Calculated properties

* CaFe2Se4 (I41/amd): MACE-MPA-0 (machine-learned potential) (remark: doubtful: it relaxed to a cell whose proportions differ from the given one's by over 8%; without LO-TO splitting) highest Γ-point phonon frequency 233 cm^-1
* ordered Sn0.5Ge0.5O (#129), +1.5% biaxial strain in the (001) plane, other dimensions held: rVV10 (remark: without LO-TO splitting) highest Γ-point phonon frequency 491 cm^-1
* elemental selenium (Se) (#152), -2.4% biaxial strain in the (0001) plane: revPBE+D3(BJ) (remark: without LO-TO splitting) highest Γ-point phonon frequency 200 cm^-1; vs measured: unstrained Se (trigonal, P3121): highest zone-centre phonon = 237 cm⁻¹ (A1 Raman)
* RhCu (P-6m2): MACE-MPA-0 (machine-learned potential) (remark: without LO-TO splitting) highest Γ-point phonon frequency 224 cm^-1
* La2PN (#123): PET-OMat-S (machine-learned potential) (remark: without LO-TO splitting) highest Γ-point phonon frequency 262 cm^-1
* InPbSe (#166): DFT-LDA (remark: doubtful: it relaxed to a cell whose proportions differ from the given one's by over 8%; without LO-TO splitting) highest Γ-point phonon frequency 180 cm^-1
* MoRu (P-6m2): DFT (PBEsol) (remark: without LO-TO splitting) highest Γ-point phonon frequency 162 cm^-1
* ordered Sr2Hg0.5Cd0.5Ge (#166): PET-MAD-S 1.6 (machine-learned potential) (remark: without LO-TO splitting) highest Γ-point phonon frequency 123 cm^-1